DFT results

Task: estimate the PBE0-D3(BJ) result for the gas-phase reaction Ti(C5Me5)Et3 → Ti(C5Me5)Et2 + Et.
Answer: Ti-C bond length to the leaving ligand in the reactant 2.105 Å, Σ(Wiberg-Mayer bond orders) to the leaving ligand 0.79, relaxed bond stiffness (inverse compliance) of the bond being cleaved 168 N/m, sum of Bader atomic charges over the leaving ligand in the reactant -0.49 e and vertical electronic dissociation energy (unrelaxed fragments) 284 kJ/mol

Task: estimate the PBE0-D3(BJ) result for the gas-phase reaction TiCpMe3 → TiCpMe2 + Me.
Answer: Ti-C bond length to the leaving ligand in the reactant 2.082 Å, Σ(Wiberg-Mayer bond orders) to the leaving ligand 0.84, relaxed bond stiffness (inverse compliance) of the bond being cleaved 182 N/m, sum of Bader atomic charges over the leaving ligand in the reactant -0.49 e and vertical electronic dissociation energy (unrelaxed fragments) 296 kJ/mol

Task: estimate the PBE0-D3(BJ) result for the gas-phase reaction TiCp2Me2 → TiCp2Me + Me.
Answer: Ti-C bond length to the leaving ligand in the reactant 2.148 Å, Σ(Wiberg-Mayer bond orders) to the leaving ligand 0.80, relaxed bond stiffness (inverse compliance) of the bond being cleaved 155 N/m, sum of Bader atomic charges over the leaving ligand in the reactant -0.47 e and vertical electronic dissociation energy (unrelaxed fragments) 248 kJ/mol

Task: estimate the PBE0-D3(BJ) result for the gas-phase reaction Ti(nPr)4 → Ti(nPr)3 + nPr.
Answer: Ti-C bond length to the leaving ligand in the reactant 2.075 Å, Σ(Wiberg-Mayer bond orders) to the leaving ligand 0.85, relaxed bond stiffness (inverse compliance) of the bond being cleaved 180 N/m, sum of Bader atomic charges over the leaving ligand in the reactant -0.48 e and vertical electronic dissociation energy (unrelaxed fragments) 304 kJ/mol

Q: What does PBE0-D3(BJ) give for the gas-phase reaction Ti(CH2tBu)Cl3 → TiCl3 + CH2tBu?
A: The Ti-C bond length to the leaving ligand in the reactant is 2.022 Å, the Σ(Wiberg-Mayer bond orders) to the leaving ligand is 0.94, the relaxed bond stiffness (inverse compliance) of the bond being cleaved is 194 N/m, the sum of Bader atomic charges over the leaving ligand in the reactant is -0.30 e and the vertical electronic dissociation energy (unrelaxed fragments) is 259 kJ/mol.

Q: What does PBE0-D3(BJ) give for the gas-phase reaction Ti(iBu)(OMe)3 → Ti(OMe)3 + iBu?
A: The Ti-C bond length to the leaving ligand in the reactant is 2.091 Å, the Σ(Wiberg-Mayer bond orders) to the leaving ligand is 0.84, the relaxed bond stiffness (inverse compliance) of the bond being cleaved is 181 N/m, the sum of Bader atomic charges over the leaving ligand in the reactant is -0.45 e and the vertical electronic dissociation energy (unrelaxed fragments) is 287 kJ/mol.

Q: What does PBE0-D3(BJ) give for the gas-phase reaction TiEtCl3 → TiCl3 + Et?
A: The Ti-C bond length to the leaving ligand in the reactant is 2.022 Å, the Σ(Wiberg-Mayer bond orders) to the leaving ligand is 0.94, the relaxed bond stiffness (inverse compliance) of the bond being cleaved is 206 N/m, the sum of Bader atomic charges over the leaving ligand in the reactant is -0.29 e and the vertical electronic dissociation energy (unrelaxed fragments) is 248 kJ/mol.

Q: What does PBE0-D3(BJ) give for the gas-phase reaction Ti(CF3)(OMe)3 → Ti(OMe)3 + CF3?
A: The Ti-C bond length to the leaving ligand in the reactant is 2.158 Å, the Σ(Wiberg-Mayer bond orders) to the leaving ligand is 0.69, the relaxed bond stiffness (inverse compliance) of the bond being cleaved is 178 N/m, the sum of Bader atomic charges over the leaving ligand in the reactant is -0.59 e and the vertical electronic dissociation energy (unrelaxed fragments) is 298 kJ/mol.

Q: What does PBE0-D3(BJ) give for the gas-phase reaction TiF4(C2H4) → TiF4 + C2H4 (remark: a ligand is only loosely held)?
A: The Ti-C bond length to the leaving ligand in the reactant is 3.162 Å, the Σ(Wiberg-Mayer bond orders) to the leaving ligand is 0.10, the sum of Bader atomic charges over the leaving ligand in the reactant is 0.04 e and the vertical electronic dissociation energy (unrelaxed fragments) is 28 kJ/mol.